HgBa2Ca2Cu3O8 [P4/mmm] (+2.4% uniaxial strain along [100]) was studied in PBEsol, where its c-axis lattice parameter equals 15.82 Å, its calculated density equals 6.153 g/cm^3, its average distance from each atom to its closest neighbor equals 2.094 Å, its shortest Ca nearest-neighbour distance equals 2.443 Å, its distance from Ca to its farthest first-shell neighbor equals 2.517 Å and its strain averaged over the two transverse directions equals -0.699 %. Experiment gives unstrained HgBa2Ca2Cu3O8 (Hg-1223, P4/mmm) a = 3.85, c = 15.95 Å.
ZrHfCN [No. 160] (under biaxial strain of -2.4% in the (10-10) plane) was studied in PBEsol, where its c-axis lattice parameter equals 15.51 Å, its calculated density equals 10.55 g/cm^3, its average distance from each atom to its closest neighbor equals 2.247 Å, its shortest N nearest-neighbour distance equals 2.240 Å, its distance from N to its farthest first-shell neighbor equals 2.313 Å and its perpendicular strain ε⊥ along the (10-10) normal equals 1.423 %.
Within PBEsol, Hf3SiNb2N6 [No. 164] (+1% uniaxial deformation along [11-20]) is found to have a c-axis lattice parameter of 15.46 Å, a calculated density of 10.91 g/cm^3, an average distance from each atom to its closest neighbor of 2.134 Å, a shortest Si nearest-neighbour distance of 2.021 Å, a distance from Si to its farthest first-shell neighbor of 2.048 Å and a strain averaged over the two transverse directions of -0.291 %.
Within PBE, cinnabar mercury telluride is found to have a c-axis lattice parameter of 10.41 Å, a calculated density of 8.085 g/cm^3 and an average distance from each atom to its closest neighbor of 2.745 Å. Measurements on HgTe (zincblende, F-43m) find a density of 8.076 g/cm³ (300 K).
ordered SrZr0.5Ti0.5O3 [No. 99] was studied in PBEsol (remark: doubtful), where its c-axis lattice parameter equals 8.140 Å and its min. NN distance for Ti equals 1.818 Å.
Within PBE, MnSn2 (manganese distannide) [No. 140] (+1% uniaxial deformation along [100]) is found to have a c-axis lattice parameter of 5.392 Å, a calculated density of 8.146 g/cm^3, an average distance from each atom to its closest neighbor of 2.779 Å, a shortest Sn nearest-neighbour distance of 2.821 Å, a distance from Sn to its farthest first-shell neighbor of 3.529 Å and a strain averaged over the two transverse directions of -0.128 %. Experiment gives unstrained MnSn2 (CuAl2 (C16) type, I4/mcm) c = 5.436 Å (X-ray diffraction).
CdS (cadmium sulfide) [No. 186] (under biaxial strain of +0.5% in the (10-10) plane) was studied in PBE, where its c-axis lattice parameter equals 13.76 Å, its calculated density equals 4.574 g/cm^3, its average distance from each atom to its closest neighbor equals 2.570 Å, its shortest Cd nearest-neighbour distance equals 2.570 Å, its distance from Cd to its farthest first-shell neighbor equals 2.577 Å and its perpendicular strain ε⊥ along the (10-10) normal equals -0.514 %. As measured, unstrained CdS (greenockite, hexagonal, P63mc) has a density of 4.82 g/cm³.
Within r2SCAN, Sn2Mo3Hf3 [No. 155] (under biaxial strain of -1.2% in the (11-20) plane) is found to have a c-axis lattice parameter of 9.006 Å, a calculated density of 11.87 g/cm^3, an average distance from each atom to its closest neighbor of 2.712 Å, a shortest Hf nearest-neighbour distance of 2.627 Å, a distance from Hf to its farthest first-shell neighbor of 3.379 Å and a perpendicular strain ε⊥ along the (11-20) normal of 1.298 %.
VGaMg2P4 [No. 82] (under biaxial strain of -1% in the (100) plane) was studied in r2SCAN, where its c-axis lattice parameter equals 10.63 Å, its calculated density equals 2.783 g/cm^3, its average distance from each atom to its closest neighbor equals 2.343 Å, its shortest Mg nearest-neighbour distance equals 2.551 Å, its distance from Mg to its farthest first-shell neighbor equals 2.560 Å and its perpendicular strain ε⊥ along the (100) normal equals 1.242 %.
Within LDA, WZr2HfF12 [No. 166] (-1.5% uniaxial deformation along [1-100]) is found to have a c-axis lattice parameter of 24.14 Å, a calculated density of 4.874 g/cm^3, an average distance from each atom to its closest neighbor of 2.016 Å, a shortest W nearest-neighbour distance of 2.014 Å, a distance from W to its farthest first-shell neighbor of 2.018 Å and a strain averaged over the two transverse directions of 0.856 %.
Within PBE, ZnLi2OSe [No. 123] (+2.4% uniaxial deformation along [100]) is found to have a c-axis lattice parameter of 4.052 Å, a calculated density of 4.428 g/cm^3, an average distance from each atom to its closest neighbor of 2.171 Å, a shortest Li nearest-neighbour distance of 1.980 Å, a distance from Li to its farthest first-shell neighbor of 2.035 Å and a strain averaged over the two transverse directions of -0.538 %.
Al2SSe2 [No. 156] (external pressure of 3 GPa) was studied in PBE+D3(BJ) (remark: doubtful), where its c-axis lattice parameter equals 8.729 Å.